hexagonal La2O3 [P-3m1], substitutional Hf impurity at the La site adjacent to a missing La atom, charge -1, spin 1/2, about C1 symmetry, nucleus: La with 7 O at 2.38 to 2.79 Å, 2.57 Å from the atom with the most spin by HSE06 (remark: this charge is never the stable one; not fully relaxed; the isotropic part lacks core polarization) -> isotropic ¹³⁹La hyperfine coupling a -11.6 MHz, axial ¹³⁹La hyperfine coupling b (A∥ = a + 2b) 1.33 MHz